Q: What does DFT (r2SCAN) give for ZrCuIn in Cmcm, orthorhombic?
A: The bulk resistivity times mean free path along the axis where the product is largest is 27.4 ×10⁻¹⁶ Ω m².